According to WC, A15 Ti3Ir has a density of states within about 0.4 eV of the Fermi level of 1.331 states/eV per atom.
At the HSE06@PBE level, wurtzite gallium nitride [No. 186] shows a calculated band gap of 3.21 eV. In the lab, it shows a band gap of 3.4 eV (wurtzite, at Γ).
At the LDA level, a SnSi2Ge3(010) slab [No. 44] (H-capped slab of thickness 6.0 Å) shows an electron affinity of 3.48 eV.
According to PBEsol, the (100) surface of Li2GeO3 [Cmc21] (9.6 Å film) has a mean distance to the nearest neighbour of 1.797 Å, a distance between the film's outermost nuclei of 7.929 Å and a shortest distance between two atoms of 1.716 Å.
At the r2SCAN level, a Ti5VN6(100) slab [No. 12] (slab thickness = 12.6 Å) shows a surface energy of 1.29 J/m2.
According to PBEsol, RuFe2Co3 [P4/mmm] (remark: doubtful) has a net magnetic moment of 1.69 μB/atom.
According to PBE+D3(BJ), InSb3Te6 [No. 8] has a volume of 30.9 Å³/atom.
According to r2SCAN, the (110) surface of α-MoSi2 [I4/mmm] (6.8 Å film) has a density of states at the Fermi level of 0.495 states/eV per atom.
At the PET-MAD-S 1.6 (machine-learned potential) level, a neutral vacancy on the As sublattice in rock salt aluminum arsenide (in the aluminum-rich limit, using a cell of 54 atoms) shows a formation energy of 0.14 eV.
At the HSE06 level, HfTiO4 [P2/c] shows a calculated band gap of 4.52 eV. In the lab, HfTiO4 (orthorhombic, Pbcn) shows an optical gap of 3.42 eV (film, as deposited, indirect allowed transition, XPS Hf:Ti 0.48:0.52, optical absorption).
According to PBEsol, a B2 ScAg(110) slab (slab thickness = 9.6 Å) has a work function of 3.67 eV.
At the MACE-MPA-0 (machine-learned potential) level, ordered Al2Hf0.5Zr0.5O5 [No. 38] shows a volume of 11.4 Å³/atom.
At the HSE06@PBE level, a PbSbO2Br(100) slab [No. 107] (slab thickness = 3.9 Å) shows an electron affinity of 2.91 eV.
At the rSCAN level, Pb on the Al site (next to 1 As and 3 P) in ordered AlP0.75As0.25 [No. 38] (1 of 16 replaced) (remark: doubtful: it includes the strain energy of another functional's geometry) shows a substitution energy of 2.69 eV.
According to r2SCAN, a wurtzite cadmium telluride(11-20) slab [No. 186] (slab thickness = 11.5 Å) has an electron affinity of 3.71 eV. In experiments on CdTe (zinc blende, F-43m), the electron affinity is 4.3 eV.
At the HSE06 level, TiSi3C4 [P3m1] shows a calculated band gap of 1.70 eV.
According to SevenNet-l3i5+D3(BJ) (machine-learned potential), MgSn3O4 [No. 25] has a volume of 17.5 Å³/atom.
According to PBE, an IrCo2Ni(100) slab [No. 11] (slab thickness = 5.1 Å) has a mean distance to the nearest neighbour of 2.415 Å, a distance between the film's outermost nuclei of 3.727 Å and a shortest distance between two atoms of 2.367 Å.
At the rev-vdW-DF2 level, a two-dimensional crystal of ZnSnS2 [No. 160] (1 monolayer) (remark: doubtful) shows an electron affinity of 4.50 eV.
According to MACE-MPA-0+D3(BJ) (machine-learned potential), a two-dimensional crystal of NbSeSBr2 [No. 12] (2 ML) has a cleavage energy of 0.36 J/m2.
According to r2SCAN, a neutral vacancy on the Si sublattice (site 3 of 4) in TiTaSi4 [No. 38] (cell size N_atoms = 30) has a density of states within about 0.4 eV of the Fermi level of 0.297 states/eV per atom.
At the PBEsol level, Al2InGa3N6 [No. 157] shows a transverse speed of sound in a polycrystal of 4.260 km/s and an elastic Debye temperature of 622.9 K.
According to SevenNet-l3i5 (machine-learned potential), Na2TaNbO6 [C2] has a formation energy of -2.50 eV/atom.
At the PBE level, a neutral vacancy on the Pb sublattice (site 2 of 2) in ordered PbZr0.5Ti0.5O3 [No. 99] (30-atom supercell, referenced to the pure elements) (remark: doubtful: it includes the strain energy of another functional's geometry) shows a formation energy of 4.55 eV.